Calculations on Cd3 S1 Se3 Te1 Zn2 [Cm] with r2SCAN+SOC (remark: doubtful: it includes the strain energy of another functional's geometry) yield an energy of mixing from Cd3Zn2Se4Te and Cd3Zn2S4Te in the Imm2 structure of -0.384 meV/atom.